Simulation summary

compound & case & theory & remark & shortest bond length Mo-Mo [Å] & longest bond length Mo-Mo [Å] & bond length Mo-C (to the adsorbate) [Å] \\
\hline
bare Mo(110) surface & surface Mo atom (bonded to 10 Mo, and to C of the adsorbate; level with the adsorbate-free surface's top heavy atom) beside the adsorbed product of the step Me* → CH2* + H* (earlier: Me is adsorbed alone), surface concentration Γ = 0.89 nm⁻² & r²SCAN+rVV10 & the product may have lower forms & 2.67 & 3.19 & 2.17 \\